Calculated properties

With r2SCAN+rVV10, we obtain for a neutral nickel monovacancy (VNi) (next to 8 Fe and 4 Ni) in monoclinic Mn₂Fe₅Ni₃ (P2/m) (40-atom supercell) a mean density of states in a window of roughly ±0.4 eV centred on EF of 0.658 states/eV per atom, a spin polarization P close to the Fermi level of -53.41 %, a total spin magnetic moment of the cell of 93.93 Bohr magnetons and a largest local spin magnetic moment μ_spin of 3.525 Bohr magnetons.